Simulation summary

Pb2Sb2O4BrCl (Amm2) / r²SCAN / calculated direct gap E_g,dir 2.367 eV
gahnite (ZnAl2O4), -1.5% biaxial strain in the (001) plane / PBEsol / calculated direct gap E_g,dir 4.059 eV
BeZn4S4Te (R3m) / r²SCAN+rVV10 / calculated direct gap E_g,dir 0.648 eV
PbN3Cl (P21/m) / PBE0 / calculated direct gap E_g,dir 4.523 eV
Cs2CaCd2S4 (C2/m), +2.4% uniaxial strain along [100] / HISS+SOC / calculated direct gap E_g,dir 3.461 eV
MgZn2Sc2O6 (R3m) / HSE06 / calculated direct gap E_g,dir 4.263 eV
Si2ClF5 (I4mm) / SCAN0 / calculated direct gap E_g,dir 6.574 eV
CsAcTeSe (R3m), +1% uniaxial strain along [11-20] / r²SCAN / calculated direct gap E_g,dir 2.666 eV
YSH (P-6m2) / MN15 / calculated direct gap E_g,dir 4.744 eV
SiH3I (Pmn21), at 4.5 GPa / rVV10 / calculated direct gap E_g,dir 2.106 eV
NaO2Cl (C2/c), -0.5% uniaxial strain along [001] / DD-RSH-CAM / calculated direct gap E_g,dir 7.265 eV
SbGaF6 (R-3), on the lattice of SbAlF6 / EV93 / calculated direct gap E_g,dir 4.422 eV
α-GeTe, +1.8% shear strain between [11-20] and [1-100] / HSE06 / calculated direct gap E_g,dir 1.100 eV
Li3LaSb2 (P-3m1) / LDA (remark: doubtful: the gap is so narrow that the bands may be crossed or inverted) / calculated direct gap E_g,dir 0.566 eV
NaRhSe2 (R3m) / HSEsol / calculated direct gap E_g,dir 1.859 eV
Sc2Se2Te (R3m) / HISS / calculated direct gap E_g,dir 2.284 eV
GaNbO4 (C2/m), +4.5% biaxial strain in the (010) plane, other dimensions held / DD-r²SCANH+SOC / calculated direct gap E_g,dir 6.428 eV
Rb2HOBr (P21/m), +1% uniaxial strain along [001] / r²SCAN / calculated direct gap E_g,dir 4.054 eV
CsLuSe2 (P63/mmc) / r²SCAN / calculated direct gap E_g,dir 2.938 eV
ordered GeS0.5Te0.5 (R3m), at 6 GPa / HSE06 / calculated direct gap E_g,dir 0.390 eV
B3 BeSe, +2.4% biaxial strain in the (111) plane / evGW0@r²SCAN / calculated direct gap E_g,dir 5.604 eV [lab value: unstrained BeSe (zincblende, F-43m): smallest direct gap 5.5 eV (direct gap at zone centre)]
CsTiO6Cl (P312), +2.4% biaxial strain in the (0001) plane / PBEsol / calculated direct gap E_g,dir 1.148 eV
Cs3RbNa2P2 (P3m1) / HSE06 (remark: doubtful: it relaxed to a cell whose proportions differ from the given one's by over 8%) / calculated direct gap E_g,dir 0.782 eV
Ga6AlAs7 (I-4m2) / HSE06 / calculated direct gap E_g,dir 1.522 eV